First-principles data

Calculations on Ta2O5 in Pmmn with DFT-PBE yield a total-energy difference E − E_Pmm2 of -44.01 meV/atom.